## Al3AsSb2 in P63mc
MGGAC results
calculated energy band gap: 1.6 eV

## Ir4Zn3Si in I4/mmm, substitutional In on the Zn site (In_Zn) (14-fold site), 1/12 substitution
r²SCAN results
remark: doubtful
energy of substitution: 0.5 eV

## WSTe in F-43m, (110) slab, t_film = 9.0 Å
r²SCAN+D3(BJ) results
work function: 4.9 eV

## PdAuAg in C2, (100) slab, t_film = 6.9 Å
HSE results
calculated energy band gap: 0.0 eV

## MnRhCl6 in C2
PBEsol+SOC results
magnetic moment per atom: 0.5 Bohr magnetons per atom

## ScTiIr in P31m, neutral Sc vacancy (V_Sc), supercell size: 27 atoms
HSE results
mean density of states in a window of roughly ±0.4 eV centred on EF: 0.740 states/eV per atom

## Sc3In2Al3N8 in P3m1, neutral In vacancy (V_In) (site 2 of 2), 48 atoms per supercell, pure elements as reference
AM05 results
remark: doubtful: it includes the strain energy of another functional's geometry
formation enthalpy: 6.4 eV

## K2ThSnSe4 in P2/m, neutral interstitial H (H_i), supercell size: 32 atoms
HSE results
calculated widest DOS gap near the Fermi level EF: 1.835 eV
calculated gap between the highest occupied and lowest unoccupied levels: 0.000 eV
largest single-site spin moment (m_max): 0.083 μ_B

## CdZn2S2Se in Cm, neutral Se interstitial, 36-atom cell
r²SCAN results
largest displacement of a host atom: 1.380 Å

## Pb3Sn2S5 in Immm, neutral Pb vacancy (V_Pb) (site 2 of 2), supercell size: 30 atoms
GGA-PBEsol results
calculated gap between the highest occupied and lowest unoccupied levels: 0.000 eV

## HfZrCl4Br4 in P2
r²SCAN+D3(BJ) results
average bond length from Zr to its 6 closest atoms: 2.549 Å

## IrB3 in P6_3/mmc, substitutional C on the B site (C_B) (6-fold site), 1/54 substitution
PET-OMAD-S (machine-learned potential) results
energy of substitution: 2.0 eV

## Sn2Ge2S3Se5 in Pm, two-dimensional structure, 2-layer
HSEsol results
calculated minimum vertical band gap: 1.047 eV

## Mg3La3Cu3As2P4 in Cm
HSE results
heat of formation: -1.1 eV/atom

## RbMgBO3 in P2_13
HSE12s results
calculated widest DOS gap near the Fermi level EF: 6.510 eV
calculated gap between the highest occupied and lowest unoccupied levels: 6.510 eV

## Pb2Sn2S3Te in P-1, (100) slab, t_film = 20.7 Å
GGA-PBEsol results
remark: doubtful: the cells may differ in a second way, such as a distortion that only some of them made, so their differences needn't come from the stated change
γ_surf: 0.4 J m⁻²

## VNbO4 in C2/m
PBEsol+SOC results
mean density of states in a window of roughly ±0.4 eV centred on EF: 0.486 states/eV per atom
largest single-site spin moment (m_max): 1.749 μ_B
maximum absolute m_orb over all atomic sites: 0.065 μ_B

## MnAl in Pm-3m, Re substituting for Al, 1 in 16
MACE-MPA-0 (machine-learned potential) results
energy of substitution: 0.2 eV

## FeCoPt2 in I4/mmm, neutral Fe vacancy (V_Fe), 32 atoms per supercell, pure elements as reference
SOGGA11 results
remark: doubtful: it includes the strain energy of another functional's geometry
formation enthalpy: 2.0 eV

## Ca2MgPt4Sn3 in P-4m2, neutral Sn-on-Ca antisite defect (Sn_Ca), supercell size: 30 atoms
GGA-PBEsol results
mean density of states in a window of roughly ±0.4 eV centred on EF: 0.506 states/eV per atom

## Lu2S2Te in Immm, (010) slab, t_film = 5.2 Å
HSE results
calculated minimum vertical band gap: 3.322 eV

## Heusler NbRu2Al, substitutional Li on the Nb site (Li_Nb), 12.5% Li substitution
r²SCAN+SOC results
mean density of states in a window of roughly ±0.4 eV centred on EF: 0.412 states/eV per atom

## ScZr5Ru4 in P4/mmm, (110) slab, t_film = 9.2 Å
HSE results
mean density of states in a window of roughly ±0.2 eV centred on EF: 0.615 states/eV per atom

## RbMgCrBr6, thin film exposing the (11-20) face, ~10 Å thick, outermost Br replaced by I
HSE results
valence band maximum below the vacuum level: 6.9 eV